Simulation summary

Formula, Symmetry, Theory, Volume [Å³ per atom]
Tl3PrS3, R-3, HSE, 32.7